## Bi1 Ge1 Li1 Te3 (P3m1, no. 156)
HSE06 hybrid DFT results
calculated bandgap: 1.32 eV

## Cu2 Se3 Si1 (Cc, no. 9)
HSE06 hybrid DFT results
calculated bandgap: 1.42 eV

## Zr6InBi (Pm-3)
v2-sregTM results
calculated bandgap: 0.00 eV

## V2Co4PtGeSi4 (I4mm)
SOGGA results
calculated bandgap: 0.00 eV

## MgHg2S3 (Cc), -1.2% uniaxial strain along [010]
mBJ results
calculated bandgap: 1.78 eV

## Cd2Pb3O8 (C2/m)
DFT-LDA results
remark: doubtful: the gap is so narrow that the bands may be crossed or inverted
calculated bandgap: 0.03 eV

## CuGaSi2O6 (R3), +2% biaxial strain in the (0001) plane
HSE06 hybrid DFT results
calculated bandgap: 2.19 eV

## perovskite-type Mn4C (Pm-3m)
PBEsol+DMFT results
calculated bandgap: 0.00 eV

## Si3C2Sn (P3m1), at 12 GPa
GGA-PBEsol results
calculated bandgap: 0.00 eV

## Mo1 N1 Ta1 (P4/nmm, no. 129)
SCAN results
calculated bandgap: 0.00 eV

## NbW4Cr5 (P4/mmm)
DFT-LDA results
calculated bandgap: 0.00 eV

## As7 O12 Sb1 (P1, no. 1)
HSE06+D3(BJ) results
calculated bandgap: 3.77 eV